DFT results

Calculations on holes in the valence band of VRbO3 in No. 57 with r2SCAN+SOC (remark: The holes are so heavy that they may hop rather than move in bands, which the calculation assumes) yield a thermoelectric power (TEP) at 300 K with doping of 1e+18 per cubic centimetre of 791 μV K⁻¹, a thermoelectric power (TEP) at 300 K with doping of 1e+19 per cubic centimetre of 592 μV K⁻¹, a thermoelectric power (TEP) at 300 K with doping of 1e+20 per cubic centimetre of 394 μV K⁻¹ and a thermoelectric power (TEP) at 300 K with doping of 1e+21 per cubic centimetre of 202 μV K⁻¹.

Calculations on holes in the valence band of LaRbO2 in No. 166 with HSE06+SOC yield a thermoelectric power (TEP) at 300 K with doping of 1e+18 per cubic centimetre of 677 μV K⁻¹, a thermoelectric power (TEP) at 300 K with doping of 1e+19 per cubic centimetre of 480 μV K⁻¹, a thermoelectric power (TEP) at 300 K with doping of 1e+20 per cubic centimetre of 291 μV K⁻¹ and a thermoelectric power (TEP) at 300 K with doping of 1e+21 per cubic centimetre of 146 μV K⁻¹.

Calculations on free carriers (electrons) in In2SeS in No. 160 with HSE06+SOC yield a thermoelectric power (TEP) at 300 K with doping of 1e+18 per cubic centimetre of -435 μV K⁻¹, a thermoelectric power (TEP) at 300 K with doping of 1e+19 per cubic centimetre of -244 μV K⁻¹, a thermoelectric power (TEP) at 300 K with doping of 1e+20 per cubic centimetre of -105 μV K⁻¹ and a thermoelectric power (TEP) at 300 K with doping of 1e+21 per cubic centimetre of -50 μV K⁻¹.

Calculations on holes in Cu3VO4 in I-42m with r2SCAN+SOC (remark: The undoped crystal's own electrons and holes change the coefficient by 10 μV/K or more up to 10²⁰ per cm³ at 600 K and up to 10²⁰ at 900 K, and the second set's often at heavier doping and lower temperature too. Those values, of which some even have their sign reversed, hang on the gap, and on giving electrons and holes the same relaxation time. r2SCAN usually makes a gap too narrow. HSE06 gives these bands a gap of 1.79 eV) yield a thermoelectric power (TEP) at 300 K with doping of 1e+18 per cubic centimetre of 709 μV K⁻¹, a thermoelectric power (TEP) at 300 K with doping of 1e+19 per cubic centimetre of 514 μV K⁻¹, a thermoelectric power (TEP) at 300 K with doping of 1e+20 per cubic centimetre of 318 μV K⁻¹ and a thermoelectric power (TEP) at 300 K with doping of 1e+21 per cubic centimetre of 141 μV K⁻¹.

Calculations on holes in the valence band of TlH2PO4 in No. 14 with HSE06+SOC yield a thermoelectric power (TEP) at 300 K with doping of 1e+18 per cubic centimetre of 629 μV K⁻¹, a thermoelectric power (TEP) at 300 K with doping of 1e+19 per cubic centimetre of 432 μV K⁻¹, a thermoelectric power (TEP) at 300 K with doping of 1e+20 per cubic centimetre of 239 μV K⁻¹ and a thermoelectric power (TEP) at 300 K with doping of 1e+21 per cubic centimetre of 89 μV K⁻¹.

Calculations on holes in BaCeO3 in Imma with r2SCAN+SOC yield a thermoelectric power (TEP) at 300 K with doping of 1e+18 per cubic centimetre of 540 μV K⁻¹, a thermoelectric power (TEP) at 300 K with doping of 1e+19 per cubic centimetre of 346 μV K⁻¹, a thermoelectric power (TEP) at 300 K with doping of 1e+20 per cubic centimetre of 178 μV K⁻¹ and a thermoelectric power (TEP) at 300 K with doping of 1e+21 per cubic centimetre of 91 μV K⁻¹.

With r2SCAN+SOC, we obtain for holes in the valence band of Bi2S3 in No. 12 (remark: The undoped crystal's own electrons and holes change the coefficient by 10 μV/K or more up to 10¹⁹ per cm³ at 600 K and up to 10²⁰ at 900 K, and the second set's often at heavier doping and lower temperature too. Those values, of which some even have their sign reversed, hang on the gap, and on giving electrons and holes the same relaxation time. r2SCAN usually makes a gap too narrow. HSE06 gives these bands a gap of 0.62 eV) a thermoelectric power (TEP) at 300 K with doping of 1e+18 per cubic centimetre of 511 μV K⁻¹, a thermoelectric power (TEP) at 300 K with doping of 1e+19 per cubic centimetre of 314 μV K⁻¹, a thermoelectric power (TEP) at 300 K with doping of 1e+20 per cubic centimetre of 134 μV K⁻¹ and a thermoelectric power (TEP) at 300 K with doping of 1e+21 per cubic centimetre of 44 μV K⁻¹.

Calculations on holes in the valence band of InBi2AgS5 in No. 36 with r2SCAN+SOC (remark: The undoped crystal's own electrons and holes change the coefficient by 10 μV/K or more up to 10¹⁸ per cm³ at 900 K, and the second set's often at heavier doping and lower temperature too. Those values hang on the gap, and on giving electrons and holes the same relaxation time. r2SCAN usually makes a gap too narrow. HSE06 gives these bands a gap of 1.51 eV) yield a thermoelectric power (TEP) at 300 K with doping of 1e+18 per cubic centimetre of 552 μV K⁻¹, a thermoelectric power (TEP) at 300 K with doping of 1e+19 per cubic centimetre of 356 μV K⁻¹, a thermoelectric power (TEP) at 300 K with doping of 1e+20 per cubic centimetre of 177 μV K⁻¹ and a thermoelectric power (TEP) at 300 K with doping of 1e+21 per cubic centimetre of 51 μV K⁻¹.

Calculations on holes in the valence band of Ca3BN3 in No. 123 with r2SCAN+SOC (remark: The undoped crystal's own electrons and holes change the coefficient by 10 μV/K or more up to 10¹⁸ per cm³ at 900 K, and the second set's often at heavier doping and lower temperature too. Those values hang on the gap, and on giving electrons and holes the same relaxation time. r2SCAN usually makes a gap too narrow. HSE06 gives these bands a gap of 1.32 eV) yield a thermoelectric power (TEP) at 300 K with doping of 1e+18 per cubic centimetre of 599 μV K⁻¹, a thermoelectric power (TEP) at 300 K with doping of 1e+19 per cubic centimetre of 401 μV K⁻¹, a thermoelectric power (TEP) at 300 K with doping of 1e+20 per cubic centimetre of 206 μV K⁻¹ and a thermoelectric power (TEP) at 300 K with doping of 1e+21 per cubic centimetre of 42 μV K⁻¹.

With HSE06+SOC, we obtain for holes in the valence band of ZrBi2CaO6 in No. 146 (remark: The holes are so heavy that they may hop rather than move in bands, which the calculation assumes) a thermoelectric power (TEP) at 300 K with doping of 1e+18 per cubic centimetre of 743 μV K⁻¹, a thermoelectric power (TEP) at 300 K with doping of 1e+19 per cubic centimetre of 544 μV K⁻¹, a thermoelectric power (TEP) at 300 K with doping of 1e+20 per cubic centimetre of 347 μV K⁻¹ and a thermoelectric power (TEP) at 300 K with doping of 1e+21 per cubic centimetre of 155 μV K⁻¹.

Calculations on holes in SrGaAlS4 in P4/nbm with HSE06+SOC yield a thermoelectric power (TEP) at 300 K with doping of 1e+18 per cubic centimetre of 648 μV K⁻¹, a thermoelectric power (TEP) at 300 K with doping of 1e+19 per cubic centimetre of 450 μV K⁻¹, a thermoelectric power (TEP) at 300 K with doping of 1e+20 per cubic centimetre of 254 μV K⁻¹ and a thermoelectric power (TEP) at 300 K with doping of 1e+21 per cubic centimetre of 73 μV K⁻¹.

With r2SCAN+SOC, we obtain for holes in the valence band of InLiSi2O6 in No. 15 (remark: The holes are so heavy that they may hop rather than move in bands, which the calculation assumes) a thermoelectric power (TEP) at 300 K with doping of 1e+18 per cubic centimetre of 732 μV K⁻¹, a thermoelectric power (TEP) at 300 K with doping of 1e+19 per cubic centimetre of 534 μV K⁻¹, a thermoelectric power (TEP) at 300 K with doping of 1e+20 per cubic centimetre of 336 μV K⁻¹ and a thermoelectric power (TEP) at 300 K with doping of 1e+21 per cubic centimetre of 146 μV K⁻¹.

With HSE06+SOC, we obtain for holes in the valence band of Zn3Sr2O5 in No. 71 a thermoelectric power (TEP) at 300 K with doping of 1e+18 per cubic centimetre of 633 μV K⁻¹, a thermoelectric power (TEP) at 300 K with doping of 1e+19 per cubic centimetre of 435 μV K⁻¹, a thermoelectric power (TEP) at 300 K with doping of 1e+20 per cubic centimetre of 237 μV K⁻¹ and a thermoelectric power (TEP) at 300 K with doping of 1e+21 per cubic centimetre of 60 μV K⁻¹.

With r2SCAN+SOC, we obtain for free carriers (electrons) in AlBiO3 in No. 26 a thermoelectric power (TEP) at 300 K with doping of 1e+18 per cubic centimetre of -444 μV K⁻¹, a thermoelectric power (TEP) at 300 K with doping of 1e+19 per cubic centimetre of -250 μV K⁻¹, a thermoelectric power (TEP) at 300 K with doping of 1e+20 per cubic centimetre of -90 μV K⁻¹ and a thermoelectric power (TEP) at 300 K with doping of 1e+21 per cubic centimetre of -21 μV K⁻¹.

With r2SCAN+SOC, we obtain for holes in the valence band of YbPo in No. 225 (remark: The undoped crystal's own electrons and holes change the coefficient by 10 μV/K or more up to 10²¹ per cm³ at 300 K, up to 10²¹ at 600 K and up to 10²¹ at 900 K, and the second set's often at heavier doping and lower temperature too. Those values, of which some even have their sign reversed, hang on the overlap, and on giving electrons and holes the same relaxation time. r2SCAN can close a real gap. HSE06 gives these bands a gap of 0.45 eV; The holes are so heavy that they may hop rather than move in bands, which the calculation assumes) a thermoelectric power (TEP) at 300 K with doping of 1e+18 per cubic centimetre of -72 μV K⁻¹, a thermoelectric power (TEP) at 300 K with doping of 1e+19 per cubic centimetre of -73 μV K⁻¹, a thermoelectric power (TEP) at 300 K with doping of 1e+20 per cubic centimetre of -74 μV K⁻¹ and a thermoelectric power (TEP) at 300 K with doping of 1e+21 per cubic centimetre of -79 μV K⁻¹.

Calculations on free carriers (electrons) in ZrLu2O5 in No. 63 with r2SCAN+SOC yield a thermoelectric power (TEP) at 300 K with doping of 1e+18 per cubic centimetre of -404 μV K⁻¹, a thermoelectric power (TEP) at 300 K with doping of 1e+19 per cubic centimetre of -213 μV K⁻¹, a thermoelectric power (TEP) at 300 K with doping of 1e+20 per cubic centimetre of -70 μV K⁻¹ and a thermoelectric power (TEP) at 300 K with doping of 1e+21 per cubic centimetre of -41 μV K⁻¹.